DFT results

## Ga5PAs2Sb2 (space group R3m)
DFT-PBEsol results
minimum optical phonon frequency ω_min at the Γ point (imaginary modes negative): 35.72 cm-1

## In3GaSe3S (space group Pm)
r2SCAN+rVV10 results
minimum optical phonon frequency ω_min at the Γ point (imaginary modes negative): 45.96 cm-1

## GaInSSe (space group R3m)
PBE+D3(BJ) results
minimum optical phonon frequency ω_min at the Γ point (imaginary modes negative): 52.34 cm-1

## InMg4Sb (space group R-3m)
MACE-MPA-0 (machine-learned potential) results
minimum optical phonon frequency ω_min at the Γ point (imaginary modes negative): 47.63 cm-1

## Te5Se (space group P2)
DFT-PBE results
minimum optical phonon frequency ω_min at the Γ point (imaginary modes negative): 45.10 cm-1

## AgPd2Ti (space group Pmmn)
EAM (force field) results
minimum optical phonon frequency ω_min at the Γ point (imaginary modes negative): 72.80 cm-1

## In4AuCo (space group R-3m)
MACE-MPA-0 (machine-learned potential) results
minimum optical phonon frequency ω_min at the Γ point (imaginary modes negative): 58.23 cm-1

## TaVC2 (space group P4/mmm)
DFT-PBE results
minimum optical phonon frequency ω_min at the Γ point (imaginary modes negative): 197.4 cm-1

## NbTaB2 (space group Amm2)
DFT-PBEsol results
minimum optical phonon frequency ω_min at the Γ point (imaginary modes negative): 203.2 cm-1

## CoNiAl2 (space group Pmma)
MEAM (force field) results
minimum optical phonon frequency ω_min at the Γ point (imaginary modes negative): 101.5 cm-1

## MoAsF (space group R3m)
PET-MAD-S 1.6+D3(BJ) (machine-learned potential) results
minimum optical phonon frequency ω_min at the Γ point (imaginary modes negative): 183.5 cm-1

## Al3Cu2Ag (space group C2)
EAM (force field) results
minimum optical phonon frequency ω_min at the Γ point (imaginary modes negative): 94.86 cm-1